Calculated properties

Crystal  Space group  Case  Theory  N2 adsorption energy using the revised PBE functional of Hammer, Hansen and Nørskov [eV]
Pt2Ge3  Pnma, #62  (001) surface  RPBE  -0.01